Simulation summary

[HSE06] monoclinic hafnium(IV) oxide [P2₁/c], niobium-nitrogen pair (Nb_Hf–Nᵢ), charge +1, spin 1/2, about C1 symmetry, nucleus: Nb with 7 O at 1.98 to 2.29 Å and 1 N at 2.09 Å, part of the defect, 2.09 Å from the atom with the most spin (remark: transition-metal guests' couplings missed their lab check; this charge is never the stable one): ⁹³Nb HFC principal value (smallest in magnitude) = -21.0 MHz, principal component of A(⁹³Nb) with the second-largest absolute value = -26.5 MHz, largest-magnitude principal value of the ⁹³Nb hyperfine tensor = -30.1 MHz, core-polarization contribution to the ⁹³Nb isotropic hyperfine coupling constant = 1.42 MHz